First-principles data

Task: estimate the r2SCAN+U+rVV10 result for triclinic CoC2O4·4H2O (space group P-1, no. 2).
Answer: elastic constant (C11) 35.6 GPa, elastic constant (C12) 21.9 GPa, elastic constant (C13) 17.0 GPa, elastic constant (C22) 67.4 GPa, elastic constant (C23) 37.2 GPa and elastic constant (C33) 42.4 GPa

Q: What does HSE06 give for orthorhombic ZnCs2SiO4 (space group Cmc2_1, no. 36)?
A: The theoretical least direct gap is 5.24 eV and the theoretical band gap with spin-orbit coupling is 5.18 eV.

Task: estimate the r2SCAN result for orthorhombic Au6CuMg5 (space group Immm, no. 71).
Answer: states at the Fermi level 0.27 per eV per atom

Task: estimate the r2SCAN result for orthorhombic Ni5TbGe3 (space group Pnma, no. 62).
Answer: volume 13.7 Å³/atom

Task: estimate the r2SCAN result for orthorhombic Ir4RhCo (space group Pmmn, no. 59).
Answer: elastic constant (C11) 513 GPa, elastic constant (C12) 220 GPa, elastic constant (C13) 228 GPa, elastic constant (C22) 616 GPa, elastic constant (C23) 140 GPa and elastic constant (C33) 616 GPa

Task: estimate the r2SCAN+rVV10 result for tetragonal GaCoBa (space group P4/nmm, no. 129).
Answer: reflectance (450 nm) 37 %, reflectance (550 nm) 46 %, reflectance (633 nm) 44 % and reflectance (650 nm) 45 %

Q: What does r2SCAN give for orthorhombic AlV5C2 (space group Immm, no. 71)?
A: The theoretical band gap is 0.00 eV.

Q: What does HSE06 give for C8H14Cl4CuN4S2 (space group P-1)?
A: The theoretical least direct gap is 2.01 eV.